Simulation summary

With DFT-PBEsol, we obtain for a sheet of Sn2GeS2Se4 (remark: doubtful: the reference from which the result counts may be unsound) an energy of mixing from Sn3S2Se4 and Ge3S2Se4 as such sheets of 12.11 meV/atom.

With DFT (LDA), we obtain for a 2D sheet of SnGe5S4Se8 (remark: doubtful: it includes the strain energy of another functional's geometry) an energy of mixing from Sn3S2Se4 and Ge3S2Se4 as such sheets of 9.990 meV/atom.

Calculations on a 2D sheet of Sn3Ge3S4Se8 with DFT (LDA) (remark: doubtful: it includes the strain energy of another functional's geometry) yield an energy of mixing from Sn3S2Se4 and Ge3S2Se4 as such sheets of 21.89 meV/atom.